BBrClI in P2_1/m, #11, +1% biaxial strain in the (010) plane
functional: evGW0@r²SCAN
computed Eg (direct): 6.924 eV